First-principles data

AgInSiTe4 (I-4, #82) by r²SCAN+rVV10 → volume per atom 33 Å^3/atom
chalcopyrite MgGeAs2 by DFT (r2SCAN) → density ρ 4.16 g/cm^3, signed distance to the hull of all other phases (positive above) 7 meV per atom, energy of cohesion 3.19 eV per atom
LiCaNi2Ge2 (Pmn21, #31) by phonons alone in r²SCAN, at 300 K → r2SCAN electron mean free path at 300 K 9.5 nm
Ag4HgGe2S7 (Cc) by TASK → calculated energy band gap 1.5 eV
Cr3Si-type V3Pt(221) by DFT (r2SCAN) → specific surface energy 2.9 J/m2
K2Ga2Sb2O7 (P-3m1) by DFT (r2SCAN) → volume per atom 18 Å^3/atom
Sc4ZrN5 (Immm, #71) by DFT (r2SCAN) → r2SCAN resistivity of a square wire of width 8 nm at 300 K, including any spin-orbit correction 29.0 micro-ohm cm, Drude momentum relaxation time of electrons at 300 K in r2SCAN, with any spin-orbit coupling correction included 17.2 fs, phonon-limited resistivity at 77 K from the Ziman formula (r2SCAN, including any spin-orbit correction) 0.56 micro-ohm cm, plasma frequency (r2SCAN, with any SOC correction) 4.23 eV, temperature coefficient of the phonon-limited resistivity at 300 K (r2SCAN, with any spin-orbit correction) 0.519 % per K, ratio of worst-direction to best-direction resistivity in r2SCAN, after any SOC correction 1.61
La2InGe2 (P4/mbm) by DFT (r2SCAN) → logarithmic moment ω_log of the Eliashberg spectral function at the r2SCAN level 10.8 meV, clean-limit London penetration depth (r2SCAN) 77 nm, intrinsic coherence length ξ0 from r²SCAN 425 nm, Fermi-surface variation of the superconducting energy gap Δ calculated with r2SCAN 61 %, electron–phonon coupling constant times mean square phonon energy in r2SCAN 89 meV²
Sr3Ni4Zn4 (Immm, #71) by DFT (r2SCAN) → magnetization M 0.0 Bohr magnetons per atom
MnCr2O4 (Fd-3m, #227) by r²SCAN+U → r2SCAN+U BTE phonon MFP at 50% thermal conductivity accumulation at 300 K 163.0 nm, four-phonon scattering fraction for heat-carrying modes at 300 K from the Boltzmann transport equation with r2SCAN+U 3.0 %
cubic SrVO3 (Pm-3m), (100) surface by DFT (r2SCAN) → specific surface energy 1.3 J/m2
La3Au2N (Cmcm) by r²SCAN+rVV10 → spectral width of the hyperbolic region 0.00 eV, C* value in CIELAB colour space 25, lightness L* 72, a* 1, b* 25, lowest principal plasma energy 1.49 eV
Ca2LaN (P4/nmm, #129) by DFT (r2SCAN) → density ρ 3.31 g/cm^3, signed distance to the hull of all other phases (positive above) 37 meV per atom, energy of cohesion 3.96 eV per atom, total density of states (TDOS) at EF 0.62 per eV per atom
wurtzite-stannite Cu2MnSiS4 by DFT (r2SCAN) (remark: without LO-TO splitting) → highest optical phonon frequency at Γ 512 cm-1
ordered BeSnAs0.5P1.5 (C2, #5) by strained cells' levels (r²SCAN, without spin-orbit coupling) → hole deformation potential Ξh 2.5 eV
Sr2CaLa2Zr3O12 (P1) by hybrid DFT (HSE06) → calculated smallest direct gap 5.10 eV
Cd3Ti2O7(100) (Cmc21, #36) by DFT (r2SCAN) → specific surface energy 1.0 J/m2
Te2SeO7 (Pmn21) by DFT (r2SCAN) → volume per atom 16 Å^3/atom
SrSbBr (P21/m, #11) by Boltzmann equation in r²SCAN+rVV10 → ratio of coherence conductivity κc to total lattice thermal conductivity κL at 300 K (BTE with the r2SCAN functional) 4.54 %, mean phonon Γ/ω (r2SCAN+vdW, 300 K) 1.5 %
Sc4GeTe4 (C2/m, #12) by Boltzmann equation in r²SCAN → ratio of coherence conductivity κc to total lattice thermal conductivity κL at 300 K (BTE with the r2SCAN functional) 2.52 %, average relative linewidth ⟨Γ/ω⟩ at 300 K from the r2SCAN phonon Boltzmann equation 1.18 %
Zn2Ge2AsP3 (C2) by Boltzmann equation in r²SCAN → ratio of coherence conductivity κc to total lattice thermal conductivity κL at 300 K (BTE with the r2SCAN functional) 0.00 %, lattice thermal conductivity anisotropy κ_max/κ_min at 300 K (r2SCAN) 1.19, lattice thermal conductivity along the least conductive direction at 300 K (r2SCAN) 25.81 W/(m K), mean relative phonon linewidth at 300 K (r2SCAN) 0.7 %, orientation-averaged phonon thermal conductivity at 300 K from r²SCAN Boltzmann transport calculations 28.02 W/(m K)
La3Mg4Si4 (Immm) by DFT (r2SCAN) → volume per atom 23 Å^3/atom
Sr2In3 (Fdd2, #43) by r²SCAN, from the Fermi surface → average plasma frequency 2.71 eV
Hg2SiF5 (Cm) by r²SCAN+rVV10 → magnetization M 0.0 Bohr magnetons per atom